## rock-salt PbSe (space group Fm-3m), I substituting for Se, 12.5% I
PW91 results
computed largest energy gap near the Fermi level: 0.325 eV
computed ε(lowest unoccupied) − ε(highest occupied): 0.000 eV
measured: undoped PbSe (halite, Fm-3m): band gap = 0.26 eV (298 K)

## cubic dicalcium silicide, (111) face, d_slab = 8.3 Å
HSE06@PBE results
computed smallest valence-to-conduction band gap at the same k-point: 1.533 eV
measured: bulk Ca2Si (Pnma): band gap = 0.9 eV (298 K)

## O1-nickel dioxide, 2D sheet, thickness of 2 layers
LDA results
energy of cleavage: 0.31 J m⁻²

## ZnSiN2 (space group R-3m), (11-20) surface, 4.3 Å film
MACE-MPA-0 (machine-learned potential) results
specific surface energy: 1.82 J m⁻²

## CuPt-ordered In₀.₅Ga₀.₅Sb
GGA-PBEsol results
length of lattice vector a: 4.467 Å
lattice constant c: 21.94 Å

## ordered TiNiGe₀.₅Si₀.₅ (space group Pmn2₁)
GGA-PBEsol results
remark: doubtful: it includes the strain energy of another functional's geometry
formation energy from the elements: -0.82 eV per atom

## ScInO3 (space group R-3), (0001) surface, 14.2 Å film
GGA-PBEsol results
remark: doubtful: it includes the strain energy of another functional's geometry
specific surface energy: 1.38 J m⁻²

## hcp cobalt (space group P6₃/mmc), (101̄0) face, d_slab = 13.0 Å
EAM (force field) results
specific surface energy: 2.41 J m⁻²
measured: Co (β (HCP), P63/mmc): mean surface energy = 2.1 J/m²

## wurtzite aluminum antimonide, (112̄0) face, d_slab = 8.7 Å
RPBE results
remark: doubtful: it includes the strain energy of another functional's geometry
specific surface energy: 0.39 J m⁻²

## ordered HfS₀.₅SeTe₀.₅ (space group P3m1), neutral missing selenium atom (site 1 of 2), pure-element reservoirs, 24-atom supercell
PET-OMat-S (machine-learned potential) results
remark: doubtful: it includes the strain energy of another functional's geometry
formation enthalpy: 3.41 eV

## ZrSSe (space group P6₃mc)
GGA-PBE results
remark: doubtful
electronic DOS in a window of about ±0.2 eV centered on the Fermi energy: 0.174 states/eV per atom

## MnFeNi (space group I4mm)
GGA-PBEsol results
remark: doubtful
polycrystalline longitudinal sound velocity: 6.554 km s⁻¹
aggregate shear-wave velocity V_S: 3.754 km s⁻¹
Debye temperature Θ_D from the average sound velocity: 568.8 K

## CSi₇ (space group Amm2), neutral missing carbon atom, supercell size: 32 atoms, chemical potential limit: Si-rich
GGA-PBE results
remark: doubtful: it includes the strain energy of another functional's geometry
formation enthalpy: 2.92 eV

## Sc₂AlN₃ (space group P3̄m1), neutral missing scandium atom (site 1 of 3), 48-atom supercell
GGA-PBE results
remark: doubtful: the moment doesn't fit the electron count, so bands are partly filled on this k-mesh
net μ_spin per cell: 1.165 Bohr magnetons
maximum atom-resolved spin moment: 0.179 Bohr magnetons

## ordered PbS₀.₂₅Se₀.₅Te₀.₂₅ (space group Pmmm)
PET-OMat-S (machine-learned potential) results
bulk modulus B_0: 44 GPa

## zinc germanium nitride (ZnGeN₂) (space group P2₁/c)
HSE06@PBE results
computed smallest valence-to-conduction band gap at the same k-point: 2.934 eV
measured: ZnGeN2 (orthorhombic, Pna21): band gap = 3.3 eV (direct)

## CoAl₆ (space group C2/m), (001) face, d_slab = 19.0 Å
optB88-vdW results
electronic DOS in a window of about ±0.2 eV centered on the Fermi energy: 0.483 states/eV per atom

## GaAlSe₃ (space group Cm), (010) face, d_slab = 5.7 Å
GGA-PBEsol results
computed smallest valence-to-conduction band gap at the same k-point: 0.914 eV

## RbKCl2 (space group P4/mmm)
PET-OMat-S (machine-learned potential) results
cell volume per atom: 35.3 Å³/atom

## CdHfO3 (space group R3c), (11-20) surface, 8.3 Å film
r²SCAN results
specific surface energy: 1.41 J m⁻²

## ordered K₂Sn₀.₂₅Si₀.₇₅O₃ (space group Pm)
LDA results
remark: doubtful: the cell and its end members may not have kept one structure
energy of mixing ΔE_mix (reference states: K₂SnO₃ and K₂SiO₃, both in space group Pnma): 41.54 meV atom⁻¹

## AuAgSn₂, (101̄0) thin film, thickness ≈ 7 Å, Si substituted for the outermost Sn
LDA results
electron work function: 4.76 eV

## CaIrS3 (space group Cmcm)
GGA-PBE results
remark: doubtful
electronic DOS in a window of about ±0.4 eV centered on the Fermi energy: 0.602 states/eV per atom

## MgCoO₂ (space group Pmn2₁), (100) face, d_slab = 4.9 Å
rigid-ion Morse (force field) results
remark: not the ground state
specific surface energy: 1.24 J m⁻²